First-principles data

Cu monomer on Ru(0001) with a quarter of the first-layer atoms replaced by W
functional: r2SCAN+rVV10
remark: the added element's arrangement is assumed
shortest distance to an Ru atom at the most stable adsorption site: 2.48 Å
adatom z coordinate at its ground-state site, with the clean surface's topmost atom at z = 0: 1.95 Å
Bader charge at the preferred adsorption site: -0.01 e
absolute Hirshfeld spin moment of the adatom at its most stable site: 0.00 Bohr magnetons

Ruddlesden-Popper Ca2ZrO4, (001) film at 0% biaxial strain, space group Pbca
functional: r2SCAN+rVV10
remark: not checked against measurements
strain energy with respect to the stress-free structure: 11.6 meV per formula unit
average in-plane normal stress (positive in tension): 0.0 GPa

C in Fd-3m, interstitial Si, charge -1, 1 unpaired electron
functional: HSE
remark: from a small supercell, whose images affect the defect strongly
on-site spring constant k_min of silicon in the most compliant direction: 47.3 eV/Å²
on-site IFC of Si (intermediate axis): 49.2 eV/Å²
on-site spring constant k_max of silicon in the direction of greatest stiffness: 74.2 eV/Å²

gaseous Hdmamp, name: 1-dimethylamino-2-methyl-2-propanol
functional: binary-encounter-Bethe (BEB) theory on Hartree-Fock orbitals with an ωB97M-V threshold
remark: not checked against measurements
total electron-impact ionization cross section at 10 eV: 0.233 Å²
total electron-impact ionization cross section at 12 eV: 0.571 Å²
total electron-impact ionization cross section at 15 eV: 1.71 Å²
total electron-impact ionization cross section at 20 eV: 5.57 Å²
total electron-impact ionization cross section at 30 eV: 11.9 Å²
total electron-impact ionization cross section at 50 eV: 17.7 Å²

26-cation-layer free-standing (210) slab of NaCl-type MgO (Fm-3m), unpassivated
functional: r2SCAN+rVV10
remark: not checked against measurements
cation-plane spacing d(7–8), numbered from the outermost plane, mean of top and bottom: 0.937 Å
cation-plane spacing d(8–9), numbered from the outermost plane, mean of top and bottom: 0.934 Å
cation-plane spacing d(9–10), numbered from the outermost plane, mean of top and bottom: 0.938 Å
cation-plane spacing d(10–11), numbered from the outermost plane, mean of top and bottom: 0.936 Å
cation-plane spacing d(11–12), numbered from the outermost plane, mean of top and bottom: 0.936 Å
cation-plane spacing d(12–13), numbered from the outermost plane, mean of top and bottom: 0.936 Å

Al-doped HfO2/SiO2 on Si(001), Hf atom (bonded to 6 O at 1.95 to 2.80 Å; 4.8 Å into the amorphous HfO2 from the SiO2/HfO2 interface nearest the channel's lower face) in a stack
functional: HSE
remark: one small model of the interface
q_IAO(Hf) in the ground state: 1.60 e

InGaZnO₄ in No. 10, H–vacancy defect pair (Hᵢ–V_Zn), Ga and Zn ordered in rows, charge 0, spin 1/2, about C1 symmetry, nucleus: Ga with 5 O at 1.87 to 2.11 Å, 1.89 Å from the atom with the most spin
functional: r2SCAN on HSE06 geometries
remark: this charge is never the stable one
⁶⁹Ga nuclear quadrupole coupling eQV_zz/h: -11.5 MHz
N↑ − N↓ in the atom's Voronoi cell: -0.011 electrons

gaseous SbI2, name: antimony diiodide
functional: B2GP-PLYP-D3(BJ)//ωB97X-D3(BJ)
remark: not checked against measurements; probably a little low, as the bonds to iodine come out too short
EA_vert: 1.82 eV